{"formula": "Na4CrSO8", "sg": "Amm2", "xc": "r²SCAN", "orientationally averaged effective hole mass (harmonic average) [m0]": 3.821}
{"formula": "MnBi2S2Te2", "sg": "R3m", "xc": "LDA", "orientationally averaged effective hole mass (harmonic average) [m0]": 0.219, "largest on-site spin moment [μB]": 4.576}